First-principles data

Q: What does HSE06 on r²SCAN+rVV10 geometries give for HfO<sub>2</sub> in the tetragonal P42/nmc structure with In replacing 6.25% of the cations, charge-balanced by vacancies on 1.56% of the O sites (clamped to the polar phase's (111) plane at 0% biaxial strain, in its own lowest orientation, one quasi-random Hf30In2O63 cell) (remark: not checked against measurements; the tetragonal cell is distorted, and is tetragonal only on average)?
A: The highest filled level relative to the polar Pca21 film's (aligned at the anions) is -0.02 eV and the lowest empty level relative to the polar Pca21 film's (aligned at the anions) is 0.05 eV.

Task: estimate the HSE06 on r²SCAN+rVV10 geometries result for Hf<sub>0.5</sub>Zr<sub>0.5</sub>O<sub>2</sub> in the tetragonal P42/nmc structure with Be replacing 3.12% of the cations, charge-balanced by vacancies on 1.56% of the O sites (clamped to the polar phase's (111) plane at 0% biaxial strain, in its own lowest orientation, one quasi-random Zr16Hf15BeO63 cell) (remark: not checked against measurements).
Answer: highest filled level relative to the polar Pca21 film's (aligned at the anions) -0.05 eV and lowest empty level relative to the polar Pca21 film's (aligned at the anions) 0.21 eV

Q: What does HSE06 on r²SCAN+rVV10 geometries give for monoclinic (P21/c) Hf0.5Zr0.5O2 with Sr on 3.12% of the cation sites and compensating vacancies on 1.56% of the O sites (clamped to the polar phase's (111) plane at +3% biaxial strain, in its own lowest orientation, one quasi-random Zr16Hf15SrO63 cell) (remark: not checked against measurements)?
A: The highest filled level relative to the polar Pca21 film's (aligned at the anions) is -0.08 eV and the lowest empty level relative to the polar Pca21 film's (aligned at the anions) is -0.06 eV.

Task: estimate the HSE06 on r²SCAN+rVV10 geometries result for tetragonal (P42/nmc) HfO2 with Be on 3.12% of the cation sites and compensating vacancies on 1.56% of the O sites (clamped to the polar phase's (001) plane at -2% biaxial strain, in its own lowest orientation, one quasi-random Hf31BeO63 cell) (remark: not checked against measurements; the tetragonal cell is distorted, and is tetragonal only on average).
Answer: highest filled level relative to the polar Pca21 film's (aligned at the anions) 0.06 eV and lowest empty level relative to the polar Pca21 film's (aligned at the anions) 0.57 eV

Q: What does HSE06 on r²SCAN+rVV10 geometries give for tetragonal (P42/nmc) Hf0.5Zr0.5O2 with Zn on 3.12% of the cation sites and compensating vacancies on 1.56% of the O sites (clamped to the polar phase's (001) plane at +2% biaxial strain, in its own lowest orientation, one quasi-random Zr16Hf15ZnO63 cell) (remark: not checked against measurements; the tetragonal cell is distorted, and is tetragonal only on average)?
A: The highest filled level relative to the polar Pca21 film's (aligned at the anions) is -0.21 eV and the lowest empty level relative to the polar Pca21 film's (aligned at the anions) is 0.26 eV.

Q: What does HSE06 on r²SCAN+rVV10 geometries give for Gd-substituted m-phase ZrO<sub>2</sub> (P21/c) with a Gd cation fraction of 12.5% and a compensating O-vacancy fraction of 3.12% (clamped to the polar phase's (111) plane at +2% biaxial strain, in its own lowest orientation, one quasi-random Zr28Gd4O62 cell) (remark: not checked against measurements; the polar phase is strongly distorted; a more distorted form of the stress-free polar phase is lower; 4f levels left out)?
A: The highest filled level relative to the polar Pca21 film's (aligned at the anions) is -0.17 eV and the lowest empty level relative to the polar Pca21 film's (aligned at the anions) is -0.12 eV.

Task: estimate the HSE06 on r²SCAN+rVV10 geometries result for polar orthorhombic HfO<sub>2</sub> (space group 29) with cation-site Mg at 6.25% and compensating O vacancies on 3.12% of the O sublattice (clamped to the polar phase's (111) plane at 0% biaxial strain, in its own lowest orientation, one quasi-random Hf30Mg2O62 cell) (remark: not checked against measurements).
Answer: highest filled level relative to the polar Pca21 film's (aligned at the anions) 0.00 eV and lowest empty level relative to the polar Pca21 film's (aligned at the anions) 0.00 eV

Task: estimate the HSE06 on r²SCAN+rVV10 geometries result for antipolar orthorhombic (Pbca) ZrO2 with Ga on 6.25% of the cation sites and compensating vacancies on 1.56% of the O sites (clamped to the polar phase's (001) plane at +3% biaxial strain, in its own lowest orientation, one quasi-random Zr30Ga2O63 cell) (remark: not checked against measurements; the polar phase is strongly distorted).
Answer: highest filled level relative to the polar Pca21 film's (aligned at the anions) 0.03 eV and lowest empty level relative to the polar Pca21 film's (aligned at the anions) 0.15 eV

Task: estimate the HSE06 on r²SCAN+rVV10 geometries result for polar orthorhombic (Pca21) HfO2 with Ce on 12.5% of the cation sites (clamped to the polar phase's (111) plane at +2% biaxial strain, in its own lowest orientation, one quasi-random Hf28Ce4O64 cell) (remark: not checked against measurements).
Answer: highest filled level relative to the polar Pca21 film's (aligned at the anions) 0.00 eV and lowest empty level relative to the polar Pca21 film's (aligned at the anions) 0.00 eV

Task: estimate the HSE06 on r²SCAN+rVV10 geometries result for Hf<sub>0.5</sub>Zr<sub>0.5</sub>O<sub>2</sub> in the polar orthorhombic phase (space group Pca2_1, No. 29) with uncompensated V_O on 1.56% of O sites (clamped to the polar phase's (001) plane at +2% biaxial strain, in its own lowest orientation, one quasi-random Hf16Zr16O63 cell) (remark: not checked against measurements).
Answer: highest filled level relative to the polar Pca21 film's (aligned at the anions) -0.02 eV and lowest empty level relative to the polar Pca21 film's (aligned at the anions) -0.02 eV

Q: What does HSE06 on r²SCAN+rVV10 geometries give for antipolar orthorhombic (Pbca) Hf0.5Zr0.5O2 with Ba on 3.12% of the cation sites and compensating vacancies on 1.56% of the O sites (clamped to the polar phase's (111) plane at -2% biaxial strain, in its own lowest orientation, one quasi-random Zr16Hf15BaO63 cell) (remark: not checked against measurements)?
A: The highest filled level relative to the polar Pca21 film's (aligned at the anions) is -0.07 eV and the lowest empty level relative to the polar Pca21 film's (aligned at the anions) is 0.05 eV.

Q: What does HSE06 on r²SCAN+rVV10 geometries give for polar orthorhombic Hf<sub>0.5</sub>Zr<sub>0.5</sub>O<sub>2</sub> (space group 29) with cation-site Y at 12.5% and compensating O vacancies on 3.12% of the O sublattice (clamped to the polar phase's (111) plane at 0% biaxial strain, in its own lowest orientation, one quasi-random Hf14Zr14Y4O62 cell) (remark: not checked against measurements)?
A: The highest filled level relative to the polar Pca21 film's (aligned at the anions) is 0.00 eV and the lowest empty level relative to the polar Pca21 film's (aligned at the anions) is 0.00 eV.

Q: What does HSE06 on r²SCAN+rVV10 geometries give for HfO<sub>2</sub> in the tetragonal P42/nmc structure with Y replacing 6.25% of the cations, charge-balanced by vacancies on 1.56% of the O sites (clamped to the polar phase's (111) plane at +2% biaxial strain, in its own lowest orientation, one quasi-random Hf30Y2O63 cell) (remark: not checked against measurements; the tetragonal cell is distorted, and is tetragonal only on average)?
A: The highest filled level relative to the polar Pca21 film's (aligned at the anions) is -0.04 eV and the lowest empty level relative to the polar Pca21 film's (aligned at the anions) is 0.89 eV.

Q: What does HSE06 on r²SCAN+rVV10 geometries give for Pbcn-phase HfO<sub>2</sub> with Ti substituting 12.5% of the cations (clamped to the polar phase's (001) plane at 0% biaxial strain, in its own lowest orientation, one quasi-random Hf28Ti4O64 cell) (remark: not checked against measurements)?
A: The highest filled level relative to the polar Pca21 film's (aligned at the anions) is -0.28 eV and the lowest empty level relative to the polar Pca21 film's (aligned at the anions) is -0.02 eV.

Q: What does HSE06 on r²SCAN+rVV10 geometries give for polar orthorhombic HfO<sub>2</sub> (space group 29) with cation-site Sc at 6.25% and compensating O vacancies on 1.56% of the O sublattice (clamped to the polar phase's (111) plane at -2% biaxial strain, in its own lowest orientation, one quasi-random Hf30Sc2O63 cell) (remark: not checked against measurements)?
A: The highest filled level relative to the polar Pca21 film's (aligned at the anions) is 0.00 eV and the lowest empty level relative to the polar Pca21 film's (aligned at the anions) is 0.01 eV.

Q: What does HSE06 on r²SCAN+rVV10 geometries give for monoclinic (P21/c) Hf0.5Zr0.5O2 with uncompensated vacancies on 3.12% of the O sites (clamped to the polar phase's (111) plane at +2% biaxial strain, in its own lowest orientation, one quasi-random Hf16Zr16O62 cell) (remark: not checked against measurements)?
A: The highest filled level relative to the polar Pca21 film's (aligned at the anions) is 0.40 eV and the lowest empty level relative to the polar Pca21 film's (aligned at the anions) is 0.05 eV.